First-principles data

α-cristobalite SiO2(101) surface with 4.9 single silanol groups per nm², O atom (in C3H11HfO3Si; bonded to H and Hf; accepting an H bond from O; one of 2 alike) of the adsorbed product of the step Hf-O-H* + SiMe3(NMe2) → Hf-O-SiMe3* + HNMe2 (earlier: HfCl4 binds at O-H and loses Cl as HCl, then H2O replaces the grafted group's Cl with OH, releasing HCl (three times)), coverage 0.61 per nm² by PBEsol ΔSCF on r²SCAN+rVV10 geometries (remark: not checked against measurements; the product may have lower forms) → oxygen 1s core-electron binding energy shift (ΔCEBE) from O bonded to 2 H in gaseous H2O -2.24 eV
am-InGaZnO4 with a surface OH concentration of 6.9 per nm², O atom (in CO2; bonded to C, and to 2 Zn of the surface) of reacted CO2 (turned into CHO3 (with OH from the slab, on In and Zn)), coverage 0.86 per nm² by r²SCAN ΔSCF on r²SCAN+rVV10 geometries (remark: not checked against measurements; one small patch, and a learned potential made the glass; the surface is metastable, as it has a lower form; other products may be lower) → O 1s core-electron binding energy shift (ΔCEBE) relative to O bound to C in an isolated CO2 molecule -4.36 eV, O 1s XPS shift due to initial-state effects, relative to C-bound O in CO2 vapor -1.75 eV, screening term in ΔEB(O 1s) relative to C-bound O in CO2(g) -2.61 eV
amorphous In-Ga-Zn oxide (In:Ga:Zn = 3:2:1), O atom (neighbours Ga at 1.80 Å (which has 4 O), In at 2.13 Å (6 O), In at 2.23 Å (5 O), Zn at 2.36 Å (4 O); 2.6 Å from the defect) at an O vacancy holding two H (charge 0; as two H on metals; the missing O was bonded to 2 In and 1 Zn; nearest metals In at 2.0 Å, Zn at 2.3 Å, In at 2.4 Å, Ga at 2.8 Å and Ga at 3.4 Å) by HSE06 ΔSCF on r²SCAN geometries (remark: not checked against measurements; a learned potential made the glass) → ΔBE(O 1s) relative to the O mean in the defect-free film 0.07 eV
amorphous InZnO_x (In/Zn = 1/3), O atom (neighbours In at 2.16 Å (which has 6 O), In at 2.16 Å (6 O), In at 2.18 Å (5 O), In at 2.32 Å (6 O)), defect-free, quenched sample 1 by LAK ΔSCF on r²SCAN geometries (remark: not checked against measurements; a learned potential made the glass) → ΔBE(O 1s) relative to the O mean in the defect-free film -0.20 eV
Pt(111)/a-HfO2/Pt(111), O atom (bonded to 3 Hf at 2.09 to 2.19 Å and 1 Pt at 2.14 Å; 1.9 Å into the amorphous HfO2 from the electrode's outer plane) in a stack by LAK ΔSCF on r²SCAN geometries (remark: atoms' shifts narrowly missed their lab check; one small model of the interface; the stack has a lower, rebuilt form; the shift's zero is unsure by a few tenths of an eV) → ΔEB(O 1s) relative to the a-HfO2 average taken 3–5.5 Å from the metal electrode 0.01 eV
a-In–Ga–Zn–O with cation ratio In:Ga:Zn = 4:2:3, O atom (neighbours In at 2.10 Å (which has 5 O), In at 2.15 Å (5 O), In at 2.21 Å (5 O), In at 2.52 Å (6 O); 2.56 Å from the defect) at an O vacancy (charge 0; the missing O was bonded to 3 In; nearest metals In at 1.5 Å, In at 2.1 Å, In at 2.5 Å, Zn at 2.8 Å and Zn at 3.3 Å) by r²SCAN ΔSCF (remark: not checked against measurements; a learned potential made the glass) → ΔBE(O 1s) relative to the O mean in the defect-free film -0.73 eV
Si(100)-(2×1) with every dimer capped by one OH and one H, the OH groups aligned on one side of the row, O atom (in C5H2F6O2; bonded to H and C; accepting an H bond from O, donating an H bond to O) of reacted hexafluoroacetylacetone (enol) (inserted into a surface Si-Si bond), coverage 0.85 per nm² by r²SCAN ΔSCF on r²SCAN+rVV10 geometries (remark: not checked against measurements; other products may be lower) → core-level O 1s binding-energy shift (relative to O bonded to H and C in gaseous Hhfac) -2.16 eV, initial-state part of the O 1s shift (relative to O bonded to H and C in gaseous Hhfac) -0.85 eV, final-state (screening) part of the O 1s shift (relative to O bonded to H and C in gaseous Hhfac) -1.31 eV
hydroxylated α-Al2O3(0001), with 15.3 bridging OH per nm², O atom (in C6H17HfN2O; bonded to H and Hf; accepting an H bond from O) of the adsorbed product of the step O-Hf(NEtMe)3* + H2O → O-Hf(NEtMe)2(OH)* + HNEtMe (earlier: Hf(NEtMe)4 binds at O-H and loses NEtMe as HNEtMe), coverage 0.73 per nm² by r²SCAN ΔSCF on r²SCAN+rVV10 geometries (remark: not checked against measurements; the product may have lower forms) → oxygen 1s core-electron binding energy shift (ΔCEBE) from O bonded to 2 H in gaseous H2O -4.76 eV, initial-state contribution to the O 1s core-level shift relative to O bonded to 2 H in gas-phase H2O -1.89 eV, screening term in ΔEB(O 1s) relative to O bound to 2 H in H2O(g) -2.87 eV
hydroxylated m-HfO2(-111) with terminal and bridging OH coverages of 2.3 and 2.3 nm⁻², O atom (in C6H15O3Si; bonded to C and Si, and to Hf of the surface; one of 2 alike) of the adsorbed product of the step O-H* + Si(OEt)4 → O-Si(OEt)3* + EtOH, coverage 0.76 per nm² by HSE06 ΔSCF on r²SCAN+rVV10 geometries (remark: not checked against measurements; the product may have lower forms) → O 1s core-level shift relative to O bonded to C and Si in gas-phase TEOS -0.34 eV
a-In–Ga–Zn–O with cation ratio In:Ga:Zn = 1:3:6, hydroxyl's O at interstitial H (charge +1) by r²SCAN ΔSCF (remark: a learned potential made the glass; without the cell's charged background, about 0.2 eV higher per unit of positive charge; some sites aren't minima in HSE06; some sites include a lasting rearrangement of the glass) → mean shift in O 1s core-electron binding energy (ΔCEBE) across 15 sites, measured from the oxygen average in the defect-free film 1.35 eV, lowest O 1s core-level shift among 15 sites, relative to the mean O 1s binding energy of the defect-free film 0.47 eV, XPS binding-energy shift of O 1s from the oxygen average in the defect-free film (highest value among 15 sites) 2.03 eV, O 1s XPS binding energy shift from the oxygen average of the defect-free film, mean of the 3 sites coordinated to 1 Ga and 1 Zn 1.62 eV, O 1s XPS binding energy shift from the oxygen average of the defect-free film, mean of the 3 sites coordinated to 1 In and 2 Zn 1.01 eV, mean shift in O 1s core-electron binding energy (ΔCEBE) across the 3 sites whose first coordination shell is 3 Zn, measured from the O average in the defect-free film 1.51 eV
β-Ga2O3 [C2/m], interstitial O next to interstitial O, charge +2, on the O site with 3 Ga at 1.84 to 1.94 Å, atom: O with 2 O at 1.42 to 1.44 Å and 1 Ga at 2.15 Å, part of the defect by r²SCAN ΔSCF (remark: such values missed their lab check; less sure, as charge may have moved towards the hole) → ΔEB(O 1s) relative to the perfect-crystal O site average 5.56 eV, screening contribution to the O 1s binding-energy shift vs. the oxygen site average in the pristine crystal -0.47 eV
amorphous GaZnO_x (Ga/Zn = 1/5), O atom (neighbours Zn at 1.97 Å (which has 4 O), Ga at 1.97 Å (5 O), Zn at 2.03 Å (5 O); 3.22 Å from the defect) at an O vacancy holding two H (charge 0; as two H on metals; the missing O was bonded to 2 Ga and 1 Zn; nearest metals Ga at 1.7 Å, Zn at 1.9 Å, Ga at 2.9 Å, Zn at 3.4 Å and Zn at 3.6 Å) by r²SCAN ΔSCF (remark: not checked against measurements; a learned potential made the glass; includes a lasting rearrangement of the glass) → ΔBE(O 1s) relative to the O mean in the defect-free film -0.86 eV
amorphous In-Ga-Zn oxide (In:Ga:Zn = 1:2:1), O atom (neighbours Ga at 1.85 Å (which has 3 O), In at 2.10 Å (5 O), In at 2.22 Å (6 O); 2.73 Å from the defect) at an O vacancy holding one H (charge +1; as H on metal; the missing O was bonded to 1 In, 1 Ga and 1 Zn; nearest metals Ga at 1.7 Å, Zn at 1.9 Å, In at 2.9 Å, Zn at 3.5 Å and Ga at 3.5 Å) by HSE06 ΔSCF on r²SCAN geometries (remark: not checked against measurements; a learned potential made the glass; includes a lasting rearrangement of the glass; without the cell's charged background, about 0.2 eV higher per unit of positive charge) → ΔBE(O 1s) relative to the O mean in the defect-free film 0.03 eV
HfO2/SiO2 on Si(001) (model 2), mean line of the regular O atoms inside the amorphous SiO2 on the channel's lower face in a stack by PBEsol ΔSCF on HSE06 geometries (remark: one small model of the interface; includes this model's interface dipole) → ΔEB(O 1s) relative to the average inside the amorphous SiO2 on the upper channel face -0.34 eV
amorphous Ga-Zn oxide (Ga:Zn = 2:1), O atom (neighbours Ga at 1.84 Å (which has 4 O), Ga at 1.87 Å (5 O), Zn at 2.08 Å (4 O), Zn at 2.17 Å (5 O); 2.47 Å from the defect) at an O vacancy (charge +2; the missing O was bonded to 3 Ga; nearest metals Ga at 2.4 Å, Ga at 2.5 Å, Ga at 2.6 Å, Ga at 2.8 Å and Zn at 3.0 Å) by r²SCAN ΔSCF (remark: not checked against measurements; a learned potential made the glass; includes a lasting rearrangement of the glass; without the cell's charged background, about 0.2 eV higher per unit of positive charge) → ΔBE(O 1s) relative to the O mean in the defect-free film 0.01 eV
amorphous SiO2 film on a β-Ga2O3(010) substrate, O atom (bonded to 1 Si at 1.59 Å and 1 Ga at 1.82 Å with an angle of 157°; 1.0 Å into the β-Ga2O3 from the interface) in a stack by PBEsol ΔSCF on HSE06 geometries (remark: atoms' shifts narrowly missed their lab check; one small model of the interface) → O 1s core-level shift (CLS) referenced to the mean binding energy within the β-phase Ga2O3 -0.83 eV, initial-state part of the O 1s shift (relative to the mean line inside the β-Ga2O3) -1.45 eV, final-state (screening) part of the O 1s shift (relative to the mean line inside the β-Ga2O3) 0.62 eV